Calculated properties

crystal  symmetry  functional  cell volume per atom [Å³ per atom]
Yb6NbO12  R-3, no. 148  hybrid DFT (HSE06)  12.9